Within PBEsol+U, α-magnesium pyrophosphate is found to have a theoretical band gap of 5.32 eV.